First-principles data

Q: What does TASK give for V_Si near the Si4O5N2/Si(001) interface (0.6 Å from interface 2 into the Si, bonds to 2 O and 2 Si) (remark: one site in one model; one charge is only metastable; includes a wider rearrangement of the stack; the carrier is trapped on other atoms nearby; its rebonding leaves an atom further out short of a bond; the same calculation in HSE06 missed its lab check)?
A: The transition level above valence band of Si (+2/+1) is -0.35 eV.

Task: estimate the r2SCAN result for an O vacancy near the interface of HfO2/SiO2 on Si(001) (1.7 Å into the amorphous SiO2 from interface 3, the second interface of SiO2 with HfO2, at a site bonded to 2 Si) (remark: one site in one model; one charge is only metastable; the same calculation in HSE06 missed its lab check).
Answer: transition level above valence band of Si (+1/0) -1.24 eV

Q: What does r2SCAN give for nitrogen vacancy near the Si3N4/Si(111) interface (within a-Si3N4, 5.4 Å beyond interface 1, first shell of 3 Si) (remark: one site in one model; one charge is only metastable; the same calculation in HSE06 missed its lab check)?
A: The transition level above valence band of Si (+1/0) is 1.01 eV.

Q: What does HSE06 give for H interstitial near the Al2O3–Si(001) interface (a-Al2O3, 1.0 Å from interface 2 (bottom Si(001) face against Al2O3), 1 O neighbours for q = +1, 1 Si neighbours for q = -1) (remark: one site in one model; its depth differs with its charge; this method missed its lab check)?
A: The transition level above valence band of Si (+1/-1) is 0.92 eV, the transition level below conduction band of Si (+1/-1) is 0.21 eV, the transition level above valence band of amorphous Al2O3 (+1/-1) is 4.26 eV and the transition level below conduction band of amorphous Al2O3 (+1/-1) is 1.18 eV.

Q: What does r2SCAN give for a V_O–F complex near the interface of SiO2 with Si(001), model 2 (d_int = 0.8 Å (in Si, from interface #1)) (remark: one site in one model; a metastable level in HSE06; the passivant doesn't stay bonded at the defect; the same calculation in HSE06 missed its lab check)?
A: The transition level above valence band of Si (+1/0) is 0.45 eV and the transition level above valence band of Si (0/-1) is 0.47 eV.

Task: estimate the r2SCAN result for interstitial H near the interfaces of Hf0.5Zr0.5O2 on an interfacial SiO2 layer on Si(001) (depth 0.7 Å in the amorphous SiO2, from interface 2 (the first interface between SiO2 and Hf0.5Zr0.5O2), 1 O neighbours in charge state +1, 1 Hf in charge state -1) (remark: one site in one model; its depth differs with its charge; the same calculation in HSE06 missed its lab check).
Answer: transition level above valence band of Si (+1/-1) 0.26 eV

Task: estimate the r2SCAN result for an O vacancy with added NH near the interface of HfO2 on Si(001) (0.3 Å into the amorphous HfO2 from interface 1, the upper (001) face of Si against HfO2) (remark: one site in one model; the passivant doesn't stay bonded at the defect; includes a wider rearrangement of the stack; its depth differs with its charge; the same calculation in HSE06 missed its lab check).
Answer: transition level above valence band of Si (+2/0) 0.27 eV